Calculated properties

HSE06 ΔSCF on r²SCAN+rVV10 geometries run on amorphous Al₂O₃ surface with OH at an areal density of 7.2 nm⁻², Cl atom (no bond to the surface; accepting 2 H bonds from O) of reacted Si(nPr)Cl3 (split into C3H7Cl2Si (on O) and Cl (with no bond to the surface)), surface coverage 0.90 nm⁻² (remark: its lab check passed, but had no case like this; one small patch, and a learned potential made the glass; the surface is metastable, as it has a lower form; other products may be lower) finished: Cl 2p3/2 core-level binding energy (CLBE, from the surface's pre-adsorption vacuum level, aligned to one measured peak) = 202.86 eV
r²SCAN ΔSCF on r²SCAN+rVV10 geometries run on Ru(0001)-p(2×2)-O (θ = 1/4, hcp sites), Cl atom (bonded to 3 Ru of the surface) of reacted SiH2Cl2 (split into ClHSi (on O and Ru), H (on Ru) and Cl (on Ru)), surface coverage 0.99 nm⁻² (remark: its lab check passed, but had no case like this; other products may be lower) finished: Cl 2p3/2 BE (vs. E_F, one-point calibration to experiment) = 198.53 eV